Calculated properties

According to SCAN+rVV10, Sn₂SeTe [Pmc2₁, #26] has a heat of formation of -0.29 eV per atom.